Simulation summary

Compound, Space group, Case, Method, Remark, Result
HfPt₂S₆, R3̄, "two-dimensional (2D) nanosheet, 1-layer", HISS+SOC, -, ionization potential 7.11 eV
TiS₃ (titanium trisulfide), Cmcm, "two-dimensional (2D) nanosheet, 2 ML", revTPSS, doubtful: the gap is so narrow that the bands may be inverted, hole mass (harmonic mean over directions) 0.480 m_e
NiAs-type IrSn, -, "point defect Sb_Ir, 5.56% Sb substitution", OFR2, -, density of states within about 0.4 eV of the Fermi level 0.444 states/eV per atom
CaSn2Sb, P4/mmm, "neutral Sn interstitial, 32-atom cell", DFT (r2SCAN), -, largest shift of a host atom 1.514 Å
TbNi₂Ge₂, I4/mmm, "(1 0 0)-oriented surface, 4.0 Å slab", PBEsol+DMFT, 4f levels left out, calculated band gap 0.00 eV
Ga₆AlSb₇, Cm, -, DFT (r2SCAN), -, calculated widest gap near the Fermi level 0.503 eV; calculated gap between filled and empty levels 0.503 eV
Sn₃Ge₉Si₂, P1, "point defect Sn_Ge⁰ (site 5 of 9), supercell size: 28 atoms", DFT-PBEsol, -, density of states within about 0.4 eV of the Fermi level 0.065 states/eV per atom
CdSnBi₂, I4̄2d, "(1 1 0)-oriented surface, 4.7 Å slab", hybrid DFT (HSE06), -, electron affinity 3.97 eV
Sc5ZrP6, C2/m, "neutral P vacancy (site 2 of 2), 36-atom cell, from the pure elements", DFT-PBEsol, -, defect formation energy 3.16 eV
Gd₂AgZn, P4/mmm, "(1 1 0)-oriented surface, 5.1 Å slab", DFT-PBEsol, -, density of states within about 0.2 eV of the Fermi level 1.898 states/eV per atom; spin polarisation near the Fermi level -15.40 %; largest spin moment on one atom 7.074 μB
YPd₂Al, P6₃/mmc, "point defect Y_Pd⁰, 32-atom cell, chemical potentials of the pure elements", DFT-PBEsol, -, defect formation energy 2.71 eV
MgRuCoSi, F4̄3m, "(1 1 0)-oriented surface, 8.2 Å slab", BEEF-vdW, doubtful: it includes the strain energy of another functional's geometry, surface energy 1.74 J/m²
RbBa₂TaO₅, Immm, "(1 0 0)-oriented surface, 8.1 Å slab", HSE12, -, calculated band gap 3.80 eV
Mn₃Ir₅, Cmmm, "point defect Co_Mn (next to 10 Ir and 2 Mn), 1 of 12 replaced", DFT-PBEsol, "doubtful: the cells may be in different spin or electronic states, so their differences needn't come from the stated change", substitution energy 1.86 eV
TaRh₂Al, I4/mmm, -, hybrid DFT (HSE06), -, density of states within about 0.2 eV of the Fermi level 0.149 states/eV per atom
BiTe₂Br₄, P1̄, "point defect Se_Te (site 2 of 2), 1 of 8 replaced", SevenNet-0+D3(BJ) (machine-learned potential), -, substitution energy -0.02 eV